3R-MoS$_2$, substitutional Pd on the Mo site | DD-RSH-CAM | nearest-neighbor Pd-S distance (charge state 0): 2.31 angstrom | magnitude of the Pd displacement from its lattice site for defect charge 0: 0.53 angstrom | nearest-neighbor Pd-S distance (charge state -1): 2.31 angstrom | magnitude of the Pd displacement from its lattice site for defect charge -1: 0.58 angstrom | nearest-neighbor Pd-S distance (charge state -2): 2.31 angstrom | magnitude of the Pd displacement from its lattice site for defect charge -2: 0.61 angstrom